{"compound": "Ba₂MgCu₃As₄", "space_group": "P4̄m2, no. 115", "method": "r2SCAN", "magnitude of e²qQ/h at the Mg site [MHz]": 0.548, "highest zero-field quadrupole resonance frequency of the Mg nuclei [MHz]": 0.164}